Calculated properties

HfTiIr4Zn2 (I-4m2, No. 119) / OFR2 (remark: doubtful: it includes the strain energy of another functional's geometry) / E_form: -0.66 eV/atom